Calculations on an extra Co atom in amorphous SiOₓ with x = 1.75 (charge +3, Fermi level at mid-gap, mean over cells' lowest sites) with DD-PBE0 on r2SCAN geometries (remark: not checked against measurements; the glass is a bond-switching model; charge or spin leaves the guest in some cells; this method may prefer other sites) yield an E_sol vs. isolated Co atom of 4.21 eV.

Calculations on B in an interstitial position in AlTiN2 (I41/amd) (most stable site, B next to 3 N and 1 Al, B taken from B2H6 with release of H2) with r2SCAN (remark: not checked against measurements) yield an E_sol (no ZPE) of 5.95 eV and a dissolution energy including zero-point vibrational energy of 5.66 eV.

With optB86b-vdW on r2SCAN geometries, we obtain for Os in an interstitial position in CoSi2 (Fm-3m) (remark: not checked against measurements) a solution energy of Os relative to bulk Os of 0.52 eV.

With r2SCAN+rVV10 on r2SCAN geometries, we obtain for an extra Ir atom in hydrogenated amorphous silicon carbonitride (SiCN:H) with 21% H (charge +3, Fermi level at mid-gap, mean over cells' lowest sites) (remark: not checked against measurements; the glass is a bond-switching model; the guest binds to a flaw of the glass in some cells) a solution energy relative to bulk Ir of 3.47 eV and an E_sol vs. isolated Ir atom of -4.11 eV.

With r2SCAN, we obtain for interstitial Mo in amorphous GeSe (charge +3, Fermi level at mid-gap, mean over cells' lowest sites) (remark: not checked against measurements; a learned potential made the glass) a solution energy relative to bulk Mo of 1.22 eV and an E_sol vs. isolated Mo atom of -4.39 eV.

Calculations on substitutional Ir on the Ni site in NiSi (Pnma) (rich limits set by the pure elements or spontaneous vacancies, ignoring other compounds) with optB86b-vdW on r2SCAN geometries (remark: not checked against measurements) yield a heat of solution of bulk iridium at the Ni-rich limit of -0.38 eV and a heat of solution of bulk iridium at the Si-rich limit of -1.36 eV.

Calculations on one He atom in a-MgAl2O4 (at one cell's lowest site, centred 2.47 Å from the nearest atom of the undisturbed glass, closest contact He to Al 2.49 Å) with PBE0-D3(BJ) on r2SCAN+rVV10 geometries (remark: not checked against measurements; a learned potential made the glass) yield a ΔE_sol (free gas → dissolved state, negative if exothermic) of 0.22 eV.

With PBEsol on r2SCAN geometries, we obtain for substitutional Nb on the Zr site in ZrB2 (P6/mmm) (rich limits set by the pure elements or spontaneous vacancies, ignoring other compounds) (remark: not checked against measurements; may not be converged with the cell's size) a heat of solution of bulk niobium at the Zr-rich limit of 0.84 eV and a heat of solution of bulk niobium at the B-rich limit of -2.41 eV.

With PBE0-D3(BJ) on r2SCAN+rVV10 geometries, we obtain for one N2 molecule in a-Al3O3N (at one cell's lowest site, centred 2.11 Å from the nearest atom of the undisturbed glass, closest contact N to Al 2.33 Å) (remark: not checked against measurements; a learned potential made the glass; for the intact gas, which may also react with the glass) a ΔE_sol (free gas → dissolved state, negative if exothermic) of 2.32 eV.

With r2SCAN, we obtain for Sb in an interstitial position in TiN (Fm-3m) (remark: not checked against measurements; it pushes an atom of N off its site) a solution energy of Sb relative to bulk Sb of 14.74 eV.

With RPBE on rescaled r2SCAN geometries, we obtain for carbon trapped by the aluminum vacancy in AlMo3 (Pm-3n) (C next to 6 Mo, including the vacancy's formation, C taken from CH4 with release of H2, removed Al referred to the pure element) (remark: not checked against measurements) an E_sol (no ZPE) of 5.59 eV and a solution energy E_sol with r²SCAN ZPE of 4.99 eV.

Calculations on substitutional Mn on the Ti site in TiB2 (P6/mmm) with RPBE on r2SCAN geometries (remark: not checked against measurements; may not be converged with the cell's size) yield a dissolution energy of Mn with elemental bulk Mn and Ti as reference states of 2.89 eV.